CsMgCl3·6H2O(001) slab [C2/c], top layer a half layer of CsCl2, then H, pattern: 1 of 2 that end so | r²SCAN | surface energy averaged over both terminations: 0.21 J/m^2 | occupied surface-state energy referenced to the valence band top: 0.78 eV | mean tensile surface stress τ (in-plane average): 0.3 N/m
Hf3InB [Pm-3m], (110) surface, ending in HfInB over 2 Hf and, on the other side, ending in 2 Hf over HfInB | r²SCAN | surface energy averaged over both terminations: 2.44 J/m^2 | mean tensile surface stress τ (in-plane average): 1.4 N/m
Th6Mg23(111) slab [Fm-3m], top layer 3 Mg, then Mg and, on the other side, top layer 3 Th, then 3 Mg | r²SCAN | surface energy averaged over both terminations: 0.94 J/m^2 | mean tensile surface stress τ (in-plane average): 0.1 N/m
Ca2Ir5B4(111) slab [Fmmm], top layer Ir, then Ca and, on the other side, top layer Ca, then B | r²SCAN | surface energy averaged over both terminations: 2.16 J/m^2 | mean tensile surface stress τ (in-plane average): 1.2 N/m